Compound	Symmetry	Theory	Remark	ω_max(Γ) [cm⁻¹]
rhombohedral Mo₂GaC	R3m	PET-OMAD-S (machine-learned potential)	without LO-TO splitting	651